Calculated properties

[r2SCAN] InGaZnO₄ (amorphous, quench rate = 3 K/ps), Ga atom (bonded to 5 O at 1.85 to 2.22 Å), quenched structure 3, no defects (remark: such values missed their lab check; a learned potential made the glass): ⁷¹Ga quadrupole coupling constant (C_Q) = -14.8 MHz, EFG asymmetry parameter η = 0.54